Simulation summary

[PET-OMat-S (machine-learned potential)] Ti₆NiZn (space group Pm-3): V/N = 16 Å³ per atom
[PBEsol] Ba₃ZrTi₂O₉ (space group P4mm): lattice constant a = 4.053 Å, cell parameter along the c axis = 12.13 Å, density = 6.188 g/cm^3, ⟨dNN⟩ = 2.145 Å, minimum first-shell distance around Ti = 1.871 Å, longest Ti–X distance (X = first-shell neighbor) = 2.057 Å
[PBEsol] Ni (nickel): net magnetic moment μ = 0.6 Bohr magnetons per atom [observed: saturation moment per atom = 0.616 μB (extrapolated to 0 K)]
[PBEsol] Co2NiSi6 (space group P-3m1), -1.2% biaxial strain in the (0001) plane: out-of-plane strain normal to (0001) = 0.939 %
[HSE06@PBE] BaPbZr2O6 (space group I-42m): computed lowest direct bandgap = 4.764 eV
[PBEsol] Li₂BiNbO₆ (space group Fm-3m): V/N = 13 Å³ per atom
[HSE06] ZrSi₃O₈ (space group P3m1): computed lowest direct bandgap = 6.057 eV
[PBEsol] Y₃In₄N₇ (space group C2/m): V/N = 13 Å³ per atom